{"formula": "C6H28N6S6Pb2", "sg": "P-1", "xc": "MACE-MPA-0 (machine-learned potential)", "enthalpy of formation [eV/atom]": -0.33}
{"formula": "Fe4IrCoSi2", "sg": "P-4m2", "xc": "PBEsol", "enthalpy of formation [eV/atom]": -0.39}
{"formula": "HfAu2Ba2S5", "sg": "C2/m", "xc": "r2SCAN", "enthalpy of formation [eV/atom]": -1.49}
{"formula": "Rh5Cu", "sg": "P-3m1", "xc": "HSE06", "enthalpy of formation [eV/atom]": 0.03}
{"formula": "KInTe", "sg": "Cmcm", "xc": "PBEsol", "enthalpy of formation [eV/atom]": -0.64}
{"formula": "RuW", "sg": "Imma", "xc": "r2SCAN", "enthalpy of formation [eV/atom]": 0.24}
{"formula": "VTiMgO4", "sg": "Cm", "xc": "r2SCAN", "remark": "not the ground state", "enthalpy of formation [eV/atom]": -2.93}
{"formula": "MoNbO5", "sg": "P4/nmm", "xc": "PBEsol", "enthalpy of formation [eV/atom]": -2.33}
{"formula": "Ce2GeBr2", "sg": "P-3m1", "xc": "HSE06+D3(BJ)", "remark": "doubtful: it includes the strain energy of another functional's geometry", "enthalpy of formation [eV/atom]": -1.94}
{"formula": "Cr4W5", "sg": "I4/mmm", "xc": "SCAN", "remark": "doubtful: it includes the strain energy of another functional's geometry", "enthalpy of formation [eV/atom]": 0.07}
{"formula": "SnHgTl2S4", "sg": "C2", "xc": "rSCAN", "remark": "doubtful: it includes the strain energy of another functional's geometry", "enthalpy of formation [eV/atom]": -0.43}
{"formula": "Cu3GeTe4", "sg": "I-42m", "xc": "r2SCAN", "enthalpy of formation [eV/atom]": -0.14}
{"formula": "Al3SbAs2", "sg": "P-3m1", "case": "ordered P3m1 structure with 33% unlike-atom pairs", "xc": "r2SCAN", "enthalpy of formation [eV/atom]": -0.17}
{"formula": "Ta2Y4O11", "sg": "P-1", "xc": "PBEsol", "remark": "doubtful: the cell isn't fully relaxed", "enthalpy of formation [eV/atom]": -3.48}
{"formula": "Nb2Ag2MgBaO8", "sg": "P-3", "xc": "SevenNet-0 (machine-learned potential)", "enthalpy of formation [eV/atom]": -2.14}
{"formula": "Sn4Ir2Mn", "sg": "R-3m", "xc": "MACE-MPA-0 (machine-learned potential)", "remark": "not the ground state", "enthalpy of formation [eV/atom]": -0.09}
{"formula": "Ni5Li", "sg": "P-62m", "xc": "MS0", "remark": "doubtful: it includes the strain energy of another functional's geometry", "enthalpy of formation [eV/atom]": 0.06}
{"formula": "Cu3AgZn2Si2S8", "sg": "C2", "xc": "HSE06", "enthalpy of formation [eV/atom]": -0.65}
{"formula": "AuZrMg", "sg": "P4/nmm", "xc": "PET-OMat-S (machine-learned potential)", "enthalpy of formation [eV/atom]": -0.44}
{"formula": "SnW3Ti2", "sg": "Cmmm", "xc": "PBEsol", "enthalpy of formation [eV/atom]": 0.17}
{"formula": "TaLu2LaO7", "sg": "Cmcm", "xc": "LDA", "remark": "doubtful: it includes the strain energy of another functional's geometry", "enthalpy of formation [eV/atom]": -3.73}
{"formula": "SOBr2", "sg": "P2_1/m", "xc": "r²SCAN+D3(BJ)", "enthalpy of formation [eV/atom]": -0.62}
{"formula": "Au2HgSiS3Se", "sg": "Cm", "xc": "MACE-MPA-0 (machine-learned potential)", "remark": "doubtful: it relaxed to a cell whose proportions differ from the given one's by over 8%", "enthalpy of formation [eV/atom]": -0.22}
{"formula": "ordered Mg0.75Zn0.25Se0.25S0.5Te0.25", "sg": "Fmm2", "xc": "r2SCAN", "enthalpy of formation [eV/atom]": -1.28}
{"formula": "Zr4Sr4O11", "sg": "Amm2", "xc": "r2SCAN", "enthalpy of formation [eV/atom]": -3.45}
{"formula": "Pb2HgS2I2", "sg": "C2/m", "xc": "SCAN+rVV10", "enthalpy of formation [eV/atom]": -0.63}
{"formula": "ordered GaO3Br0.5Cl0.5", "sg": "R3m", "xc": "r2SCAN", "enthalpy of formation [eV/atom]": -0.08}
{"formula": "ordered Zr0.5Ti0.5Ag4", "sg": "C2/m", "xc": "r2SCAN", "enthalpy of formation [eV/atom]": 0.02}
{"formula": "ordered RuOBr0.5Cl1.5", "sg": "C2", "xc": "rev-vdW-DF2", "enthalpy of formation [eV/atom]": -0.89}
{"formula": "Li3Ag2Au4", "sg": "C2/m", "xc": "PET-OMat-S (machine-learned potential)", "enthalpy of formation [eV/atom]": -0.37}
{"formula": "Pb3SSe2", "sg": "P-3m1", "xc": "PET-MAD-S 1.6 (machine-learned potential)", "enthalpy of formation [eV/atom]": -0.69}
{"formula": "Al4CuIr2", "sg": "R-3m", "xc": "rMS-RPBEl", "remark": "doubtful: it includes the strain energy of another functional's geometry", "enthalpy of formation [eV/atom]": -0.71}